Task: estimate the ωB97M-V/SMD//B3LYP-D4 with no outer waters result for aqueous [MoCl(OH)3(H2O)2] (distorted octahedral, triplet).
Answer: Wiberg index for the molybdenum–chlorine bond 0.62, smallest Wiberg bond order among the Mo–OH bonds 0.75, highest WBI among the Mo–OH bonds 0.87, lowest Mo–O(H2O) WBI 0.22 and largest Wiberg index between molybdenum and any aqua ligand 0.28

Q: What does GGA-PBEsol give for a symmetric Σ11 (113)/[1-10] tilt boundary in FCC Rh (remark: the same calculation in r2SCAN missed its lab check)?
A: The grain boundary energy is 0.570 J/m².

Q: What does optB88-vdW//rev-vdW-DF2 give for the acetylacetonate detachment step on Al–Sc-terminated Al3Sc(111) (Al(CH3CH(CH2)CH3)2(acac)* → Al(CH3CH(CH2)CH3)2* + acac*) (acac: acetylacetonate) (remark: this method puts whole depositions too far uphill)?
A: The reaction energy E_rxn, non-interacting separate adsorbates is -0.24 eV.

Task: estimate the r²SCAN result for an O vacancy in a stack of amorphous HfO2 between W(110) electrodes with 6.2 more O per nm² (5.7 Å from the electrode's outer plane at interface 1, in the amorphous HfO2, at a site bonded to 4 Hf, 8.8×10¹³ per cm²) (remark: one site in one model; includes another atom's leaving its site; the charge is unsure).
Answer: defect charge state in electronic equilibrium with the electrode 2 e

Q: What does PBE0-D3(BJ)//ωB97X-D3(BJ) give for the gas-phase electron–LuH2 collision process yielding the LuH⁺ fragment ion, a neutral H atom and 2 free electrons (remark: not checked against measurements)?
A: The thermodynamic energy threshold E_thr at 0 K is 8.92 eV.

Q: What does HSE06 on r2SCAN geometries give for an O atom (bonded to 4 Zn; 3.74 Å from the defect) at interstitial H (charge -1; as a hydroxyl; nearest metals In at 2.4 Å, Zn at 2.5 Å, Zn at 2.6 Å, Zn at 2.8 Å and Zn at 2.9 Å) in non-crystalline In-Zn oxide of metal composition In:Zn = 1:3 (remark: such values missed their lab check; a learned potential made the glass; it may ionize in a larger cell; metals trap two of the electrons, and in HSE06 such forms are almost never as stable as charge +1; includes a lasting rearrangement of the glass)?
A: The ¹⁷O quadrupolar coupling constant C_Q is -2.35 MHz.

Q: What does scalar-relativistic r2SCAN give for a neutral F atom interacting with a neutral Tc atom in vacuum (lowest electronic state found, spin-unrestricted)?
A: The ⟨S^2⟩ at 1.1 Å separation is 0.00, the ⟨S^2⟩ at 1.2 Å separation is 0.00, the ⟨S^2⟩ at 1.3 Å separation is 6.00, the ⟨S^2⟩ at 1.4 Å separation is 6.00, the ⟨S^2⟩ at 1.5 Å separation is 6.00 and the ⟨S^2⟩ at 1.6 Å separation is 6.00.

Task: estimate the r2SCAN+rVV10 result for wurtzite AlN co-doped with Ca (25% of cation sites) and Ti (25% of cation sites) (stress-free, one quasi-random Al24Ca12Ti12N48 cell).
Answer: ECN of Al 3.9, mean interatomic distance from Al to its bonded neighbors 1.908 Å, ECN of Ca 4.1, mean interatomic distance from Ca to its bonded neighbors 2.310 Å, ECN of Ti 3.7 and mean interatomic distance from Ti to its bonded neighbors 1.916 Å